Computed values

crystal  system  method  remark  hole optical mass [m₀]  Drude plasma frequency [eV]
F-43m ZnSe containing 6.9×10²⁰ cm⁻³ of As_Se defects (3.12% of Se sites)  periodic neutral impurities, r2SCAN lattice of the undoped host, spin-orbit coupling neglected  LAK on r²SCAN geometries  the same calculation in HSE06 missed its lab check; the mass is rough, as the band is strongly mixed  0.755  1.12
Nb-doped 2H-MoTe2 (P63/mmc) with 4.17% of Mo sites substituted (5.4×10²⁰ cm⁻³)  bulk layered material, ordered neutral dopants, lattice constants fixed at pristine r2SCAN+rVV10 values, SOC neglected  r²SCAN on r²SCAN+rVV10 geometries  the same calculation in HSE06 missed its lab check; the sampled k-points may miss some valleys  1.32  0.753